DFT results

Task: estimate the DFT-LDA result for Sc6Zn2AlIn3 in #107.
Answer: density of states within about 0.4 eV of the Fermi level 0.693 states/eV per atom

Q: What does r2SCAN meta-GGA give for YInSc2Te2 in #99?
A: The density of states within about 0.4 eV of the Fermi level is 0.826 states/eV per atom and the highest zone-centre vibration of the computed cell is 260.4 cm⁻¹.

Q: What does optPBE-vdW give for Ti10CdIn in #12 (uniaxially strained by -2% along [100])?
A: The density of states within about 0.4 eV of the Fermi level is 1.394 states/eV per atom, the energy relative to the unstrained cell is 1.385 meV/atom and the uniaxial stress, positive in tension is -0.978 GPa.

Task: estimate the r2SCAN meta-GGA result for AuCd-type NbPt.
Answer: density of states within about 0.4 eV of the Fermi level 0.790 states/eV per atom

Q: What does HSE06+D3(BJ) give for 1T-NbS2 in P-3m1?
A: The density of states within about 0.4 eV of the Fermi level is 0.400 states/eV per atom.

Task: estimate the DFT (PBEsol) result for V4NiPd in #10.
Answer: density of states within about 0.4 eV of the Fermi level 1.037 states/eV per atom

Q: What does optB88-vdW give for CaCdCu4O6 in #25?
A: The density of states within about 0.4 eV of the Fermi level is 0.311 states/eV per atom and the energy of mixing from CaCu2O3 and CdCu2O3 in the Pmmn structure is 1.383 meV/atom.

Task: estimate the r2SCAN-L result for T′-type La3Ni2O6.
Answer: density of states within about 0.4 eV of the Fermi level 0.232 states/eV per atom

Q: What does HSE06 hybrid DFT give for HfB in P21/m?
A: The density of states within about 0.4 eV of the Fermi level is 0.348 states/eV per atom.

Q: What does r2SCAN meta-GGA give for PdAgO2 in #47?
A: The density of states within about 0.4 eV of the Fermi level is 0.396 states/eV per atom.

Q: What does AM05 give for SnPbGe3Si3 in #6?
A: The density of states within about 0.4 eV of the Fermi level is 0.102 states/eV per atom and the energy of mixing from Sn2Ge3Si3 and Pb2Ge3Si3 in the Pm structure is -1.984 meV/atom.

Task: estimate the BLYP result for Ti3Fe2In in #123.
Answer: density of states within about 0.4 eV of the Fermi level 0.726 states/eV per atom

Task: estimate the HSE06 hybrid DFT result for CoCuPt8 in #65.
Answer: density of states within about 0.4 eV of the Fermi level 0.561 states/eV per atom, spin polarisation near the Fermi level -34.98 % and largest spin moment on one atom 2.486 μB

Task: estimate the r2SCAN meta-GGA result for AuAg2In in #22.
Answer: density of states within about 0.4 eV of the Fermi level 0.290 states/eV per atom

Task: estimate the HSE06 hybrid DFT result for ScAgAl in #38.
Answer: density of states within about 0.4 eV of the Fermi level 0.521 states/eV per atom

Q: What does BLYP give for SrMg6In2 in #123?
A: The density of states within about 0.4 eV of the Fermi level is 0.451 states/eV per atom and the highest zone-centre vibration of the computed cell is 217.4 cm⁻¹.

Task: estimate the HSE06 hybrid DFT result for Mg2La4TlGaN2 in #139.
Answer: density of states within about 0.4 eV of the Fermi level 0.268 states/eV per atom, shear modulus (Hill average) 48.90 GPa, Young's modulus (Hill average) 120.2 GPa, highest zone-centre vibration of the computed cell 388.5 cm⁻¹, Poisson's ratio (Hill average) 0.229 and longitudinal speed of sound in a polycrystal 4.643 km/s

Q: What does r2SCAN+rVV10 give for MgPbGeO4 in #26?
A: The density of states within about 0.4 eV of the Fermi level is 0.103 states/eV per atom.

Task: estimate the HSE06 hybrid DFT result for TaAu in P4/mmm (3 + 3 superlattice).
Answer: density of states within about 0.4 eV of the Fermi level 0.473 states/eV per atom

Task: estimate the r2SCAN meta-GGA result for magnetite (Fe3O4) in #227 (uniaxially strained by +1.5% along [001]).
Answer: density of states within about 0.4 eV of the Fermi level 0.479 states/eV per atom, spin polarisation near the Fermi level -99.90 %, largest spin moment on one atom 3.961 μB, energy relative to the unstrained cell 1.050 meV/atom and uniaxial stress, positive in tension 2.136 GPa
As measured, unstrained Fe3O4 (Fd-3m) has an ordered moment of 3.6 μB (single crystal, for Fe, 298 K, B (octahedral) site, possibly 1.2% Ti, room temperature uncertain).

Task: estimate the DFT (PBEsol) result for Ti2Bi5O12 in #12.
Answer: density of states within about 0.4 eV of the Fermi level 0.216 states/eV per atom, shear modulus (Hill average) 45.99 GPa, Young's modulus (Hill average) 124.3 GPa, Poisson's ratio (Hill average) 0.352, longitudinal speed of sound in a polycrystal 4.904 km/s and transverse speed of sound in a polycrystal 2.345 km/s

Task: estimate the optB88-vdW result for In4NP2As in #25.
Answer: density of states within about 0.4 eV of the Fermi level 0.048 states/eV per atom

Q: What does HSE06 hybrid DFT give for KHfTe2 in R3m?
A: The density of states within about 0.4 eV of the Fermi level is 0.405 states/eV per atom.

Q: What does DFT (PBEsol) give for Cu3Au-type SnPt3?
A: The density of states within about 0.4 eV of the Fermi level is 0.338 states/eV per atom, the shear modulus (Hill average) is 67.49 GPa, the Young's modulus (Hill average) is 184.5 GPa, the elastic constant C11 is 300.4 GPa, the elastic constant C12 is 196.6 GPa and the elastic constant C44 is 80.47 GPa.

Q: What does r2SCAN meta-GGA give for CoNiCuIn in #47?
A: The density of states within about 0.4 eV of the Fermi level is 0.470 states/eV per atom, the spin polarisation near the Fermi level is -17.43 %, the highest zone-centre vibration of the computed cell is 260.2 cm⁻¹ and the largest spin moment on one atom is 1.768 μB.

Task: estimate the r2SCAN meta-GGA result for TiGe3Te8 in #3.
Answer: density of states within about 0.4 eV of the Fermi level 0.444 states/eV per atom and highest zone-centre vibration of the computed cell 228.7 cm⁻¹

Q: What does DFT (PBEsol) give for Ti6Nb2VZn3 in #65 ((001) biaxial strain, ε∥ = +2.4%, ε⊥ = 0)?
A: The density of states within about 0.4 eV of the Fermi level is 1.320 states/eV per atom, the energy relative to the unstrained cell is 15.45 meV/atom and the mean in-plane stress, positive in tension is 6.100 GPa.

Task: estimate the DFT (PBEsol) result for Ir5RhCo4 in #38.
Answer: density of states within about 0.4 eV of the Fermi level 1.314 states/eV per atom, spin polarisation near the Fermi level -3.13 %, largest spin moment on one atom 1.078 μB and energy of mixing from Rh3Co2 and Ir3Co2 in the I4/mmm structure -5.920 meV/atom

Q: What does revTPSS give for SrY2Al9 in #166?
A: The density of states within about 0.4 eV of the Fermi level is 0.460 states/eV per atom.

Q: What does DFT (PBEsol) give for Sc6CoO12 in #148?
A: The density of states within about 0.4 eV of the Fermi level is 0.499 states/eV per atom, the spin polarisation near the Fermi level is -49.90 % and the largest spin moment on one atom is 1.541 μB.

Task: estimate the HSE06 hybrid DFT result for VSe2 in #61 (remark: doubtful: it relaxed to a cell whose proportions differ from the given one's by over 8%).
Answer: density of states within about 0.4 eV of the Fermi level 0.293 states/eV per atom, spin polarisation near the Fermi level 68.61 % and largest spin moment on one atom 1.953 μB

Task: estimate the AM05 result for Y2Ti3MnAl4C2 in Fmmm (remark: not the ground state).
Answer: density of states within about 0.4 eV of the Fermi level 0.642 states/eV per atom, spin polarisation near the Fermi level 12.91 % and largest spin moment on one atom 1.924 μB